YAgSn2Se4 [P2/m]; r2SCAN+rVV10; 4p orbital population per Se atom (occupied states): 4.7; mean energy of the filled selenium 4p states measured from the valence band edge: -3.55 eV
BaAgBi [P63/mmc]; r2SCAN+rVV10; 6p orbital population per Bi atom (occupied states): 4.6; occupied Bi 6p band centre relative to E_F: -2.25 eV
scacchite (MnCl2) [R-3m]; r2SCAN+U+rVV10; 3d orbital population per Mn atom (occupied states): 5.2; mean energy of the filled manganese 3d states measured from the valence band edge: -2.81 eV; 3p orbital population per Cl atom (occupied states): 5.6; mean energy of the filled chlorine 3p states measured from the valence band edge: -2.61 eV
C5H9N3O2 [P21/c]; r2SCAN+rVV10; 2p orbital population per N atom (occupied states): 3.1; mean energy of the filled nitrogen 2p states measured from the valence band edge: -5.30 eV
AuZr4N3 [P63/mmc]; r²SCAN; 5d orbital population per Au atom (occupied states): 9.5; occupied Au 5d band centre relative to E_F: -4.75 eV; 4d orbital population per Zr atom (occupied states): 2.6; occupied Zr 4d band centre relative to E_F: -3.51 eV; 2p orbital population per N atom (occupied states): 4.1; occupied N 2p band centre relative to E_F: -5.28 eV
B₁₂CaY [P4/mmm, tetragonal]; r²SCAN; 4d orbital population per Y atom (occupied states): 1.6; occupied Y 4d band centre relative to E_F: -4.50 eV; 2p orbital population per B atom (occupied states): 2.5; occupied B 2p band centre relative to E_F: -5.79 eV
AsHf₂Rh₅ [Pbam, orthorhombic]; r²SCAN; 4p orbital population per As atom (occupied states): 3.4; occupied As 4p band centre relative to E_F: -5.34 eV
BiCl₆TlZn [P3̄1c, trigonal]; r2SCAN+rVV10; 3d orbital population per Zn atom (occupied states): 10; mean energy of the filled zinc 3d states measured from the valence band edge: -5.51 eV; 3p orbital population per Cl atom (occupied states): 5.5; mean energy of the filled chlorine 3p states measured from the valence band edge: -2.08 eV
C₂₁H₁₅NS [P1̄, triclinic]; r2SCAN+rVV10; 3p orbital population per S atom (occupied states): 3.8; mean energy of the filled sulfur 3p states measured from the valence band edge: -3.78 eV
Ga₂LaRh₂Sc [P3̄m1, trigonal]; r²SCAN; 4d orbital population per Rh atom (occupied states): 8.4; occupied Rh 4d band centre relative to E_F: -2.66 eV; 4s orbital population per Ga atom (occupied states): 1.2; occupied Ga 4s band centre relative to E_F: -6.62 eV; 4p orbital population per Ga atom (occupied states): 2.2; occupied Ga 4p band centre relative to E_F: -2.53 eV
C₁₀H₁₆Cl₃N₅Os [C2/c, monoclinic]; r2SCAN+rVV10; 1s orbital population per H atom (occupied states): 0.6; mean energy of the filled hydrogen 1s states measured from the valence band edge: -5.38 eV; 3p orbital population per Cl atom (occupied states): 5.5; mean energy of the filled chlorine 3p states measured from the valence band edge: -2.08 eV
AcZnPa2N5 [I4/mcm]; r²SCAN; 3d orbital population per Zn atom (occupied states): 9.9; mean energy of the filled zinc 3d states measured from the valence band edge: -6.48 eV; 6d orbital population per Ac atom (occupied states): 1.3; mean energy of the filled actinium 6d states measured from the valence band edge: -2.76 eV; 5f orbital population per Ac atom (occupied states): 0.4; mean energy of the filled actinium 5f states measured from the valence band edge: -2.31 eV
Mg₃Pd₁₂Ta [P4/mmm, tetragonal]; r²SCAN; 5d orbital population per Ta atom (occupied states): 3.6; occupied Ta 5d band centre relative to E_F: -3.40 eV; 4d orbital population per Pd atom (occupied states): 9.4; occupied Pd 4d band centre relative to E_F: -2.73 eV
ScCoPdSn [F-43m]; r²SCAN; 3d orbital population per Sc atom (occupied states): 2.0; occupied Sc 3d band centre relative to E_F: -2.40 eV; 3d orbital population per Co atom (occupied states): 7.8; occupied Co 3d band centre relative to E_F: -2.40 eV; 4d orbital population per Pd atom (occupied states): 9.3; occupied Pd 4d band centre relative to E_F: -3.86 eV
GaMn₂MoN [P4/mmm, tetragonal]; r²SCAN; 4d orbital population per Mo atom (occupied states): 5.2; occupied Mo 4d band centre relative to E_F: -3.02 eV; 3d orbital population per Mn atom (occupied states): 5.6; occupied Mn 3d band centre relative to E_F: -3.10 eV; 4s orbital population per Ga atom (occupied states): 1.2; occupied Ga 4s band centre relative to E_F: -7.74 eV
La3ZnSn [C2/m]; r²SCAN; 5s orbital population per Sn atom (occupied states): 1.3; occupied Sn 5s band centre relative to E_F: -7.04 eV; 5p orbital population per Sn atom (occupied states): 2.8; occupied Sn 5p band centre relative to E_F: -1.76 eV
Cl₄ORe [P2₁/c, monoclinic]; r2SCAN+rVV10; 5d orbital population per Re atom (occupied states): 4.5; mean energy of the filled rhenium 5d states measured from the valence band edge: -5.03 eV; 2p orbital population per O atom (occupied states): 4.3; mean energy of the filled oxygen 2p states measured from the valence band edge: -5.11 eV; 3p orbital population per Cl atom (occupied states): 5.3; mean energy of the filled chlorine 3p states measured from the valence band edge: -2.63 eV
BrInSb₂Se₄ [C2/m, monoclinic]; r2SCAN+rVV10; 4p orbital population per Se atom (occupied states): 4.4; mean energy of the filled selenium 4p states measured from the valence band edge: -2.36 eV; 4p orbital population per Br atom (occupied states): 5.4; mean energy of the filled bromine 4p states measured from the valence band edge: -2.46 eV
Al₄Co₂IrNi [R3̄m, rhombohedral]; r²SCAN; 3p orbital population per Al atom (occupied states): 2.3; occupied Al 3p band centre relative to E_F: -4.63 eV
AgMnOS [P4/nmm, tetragonal]; r²SCAN; 3p orbital population per S atom (occupied states): 4.9; occupied S 3p band centre relative to E_F: -3.13 eV
Cs₂O₁₂TaU₃ [C2/m, monoclinic]; r2SCAN+U; 5d orbital population per Ta atom (occupied states): 2.2; mean energy of the filled tantalum 5d states measured from the valence band edge: -4.46 eV; 2p orbital population per O atom (occupied states): 4.6; mean energy of the filled oxygen 2p states measured from the valence band edge: -2.98 eV
AuGe₄Pd₂ [R3̄m, rhombohedral]; r²SCAN; 4d orbital population per Pd atom (occupied states): 9.2; occupied Pd 4d band centre relative to E_F: -4.05 eV; 5d orbital population per Au atom (occupied states): 9.5; occupied Au 5d band centre relative to E_F: -5.22 eV; 4s orbital population per Ge atom (occupied states): 1.6; occupied Ge 4s band centre relative to E_F: -8.48 eV
Ga₂Ir₂RhSnY₃ [Amm2, orthorhombic]; r²SCAN; 4d orbital population per Y atom (occupied states): 2.0; occupied Y 4d band centre relative to E_F: -2.74 eV; 4d orbital population per Rh atom (occupied states): 8.4; occupied Rh 4d band centre relative to E_F: -2.50 eV; 5d orbital population per Ir atom (occupied states): 8.2; occupied Ir 5d band centre relative to E_F: -2.54 eV
C6H12N6O10Zn [P-1]; r2SCAN+rVV10; 3d orbital population per Zn atom (occupied states): 10; mean energy of the filled zinc 3d states measured from the valence band edge: -4.06 eV; 2p orbital population per C atom (occupied states): 2.5; mean energy of the filled carbon 2p states measured from the valence band edge: -5.35 eV; 2p orbital population per O atom (occupied states): 4.7; mean energy of the filled oxygen 2p states measured from the valence band edge: -3.61 eV